First-principles data

Compound	Space group	System	experiment	Functional	Remark	Result
SnAsS3	C2/m, no. 12	-	-	rev-vdW-DF2	-	E_f -0.28 eV per atom
RbNaZnTe2	C2/c	-	-	HSE06	-	crystal density 3.955 g cm⁻³; average distance from each atom to its closest neighbor 2.954 Å; lattice constant a 9.454 Å; unit-cell edge length b 12.70 Å; c 7.373 Å; angle β between the conventional lattice vectors a and c 125.5 deg
ZnAgTe2	Fdd2, no. 43	-	-	PET-OMAD-S (machine-learned potential)	-	V/N 29.0 Å^3/atom
C4Cl3CoO4Si	R3	-	-	HSE06+D3(BJ)	-	incompressibility 8 GPa
CuTa	Pm-3m, no. 221	-	-	HSE06	-	density of electronic states g(E) within roughly 0.2 eV on either side of the Fermi level 0.232 states/eV per atom; average band velocity magnitude at EF 4.442 10⁵ m/s
Ir4La2GeSi3	P-4m2, no. 115	-	-	PBEsol	-	V/N 17.6 Å^3/atom
tetragonal CHN	I4mm, no. 107	under 0.5 GPa	-	LDA	without LO-TO splitting	ω_max(Γ) 2873 cm-1
Kr	Fm-3m, no. 225	-	Kr (solid, Fm-3m): band gap 11.7 eV	r2SCAN	-	calculated bandgap 8.06 eV
W2TiZrC3	Cm, no. 8	-	-	mBEEF	-	density of electronic states g(E) within roughly 0.2 eV on either side of the Fermi level 0.388 states/eV per atom
YLuAl2O6	P-3m1	-	-	HLE16	-	electron effective mass m* 0.48 m0
AlRhIrMg	F-43m, no. 216	biaxially strained by +2% in the (001) plane	-	SCAN	-	density of electronic states g(E) within roughly 0.2 eV on either side of the Fermi level 0.248 states/eV per atom; average band velocity magnitude at EF 10.01 10⁵ m/s; E(ε) − E(0) 12.91 meV atom⁻¹; average in-plane normal stress (+ tensile, − compressive) 7.673 GPa
PdK2	P6/mmm, no. 191	-	-	PET-OMAD-S (machine-learned potential)	-	E_f 0.30 eV per atom
Mo4Cu3	Fmmm	-	-	HISS	-	density of electronic states g(E) within roughly 0.2 eV on either side of the Fermi level 0.549 states/eV per atom
CdPbSe2	P6_3mc, no. 186	-1.5% uniaxial deformation along [11-20]	-	LDA	-	hole effective mass (harmonic mean over directions) 1.055 m0; E(ε) − E(0) 0.521 meV atom⁻¹; stress along the uniaxial loading direction (positive for tension) -0.413 GPa
Rb2SI4	I4/mmm, no. 139	-	-	AM05	-	V/N 47.9 Å^3/atom
Nb2Mg2O7	C2/m, no. 12	-	-	r2SCAN	-	hole effective mass (harmonic mean over directions) 1.514 m0; median energy of optical transitions 8.456 eV
SnTe2	I4/mcm, no. 140	in the PbTe2 lattice	-	LDA	-	second-order elastic constant C33 44.86 GPa; second-order elastic constant C44 15.30 GPa; Poisson's ratio (Voigt–Reuss–Hill average) 0.354
Sn2Hf3Se7Te3	P3m1, no. 156	-	-	HSE06+D3(BJ)	-	density of electronic states g(E) within roughly 0.4 eV on either side of the Fermi level 0.097 states/eV per atom
AlCoFe2C	P4/mmm, no. 123	under 1.5 GPa	-	rev-vdW-DF2+SOC	-	density of electronic states g(E) within roughly 0.2 eV on either side of the Fermi level 0.968 states/eV per atom; maximum local spin moment 0.656 μ_B; maximum magnitude of the site-projected orbital moment 0.009 μ_B
VTi3S3Se5	P3m1, no. 156	+3% uniaxial deformation along [1-100]	-	PBEsol+DMFT	-	long-time d-shell moment in the paramagnet (maximum over sites) 0.665 μ_B; max. d-shell μ_inst 1.884 μ_B; effective mass enhancement 1.607
CdSbSe2I	C2/m, no. 12	-	-	r2SCAN	-	V/N 29.7 Å^3/atom
CoPtIr2Ge2Si6	Pm	-1% biaxial strain in the (001) plane	-	HSE06	-	calculated bandgap 0.00 eV
Ni4Cu3	I4/mmm	-0.75% biaxial strain in the (001) plane	-	PBEsol	-	V/N 10.7 Å^3/atom
Bi2MgO4	C2/m, no. 12	under 6 GPa	-	r2SCAN0+SOC	-	V/N 13.2 Å^3/atom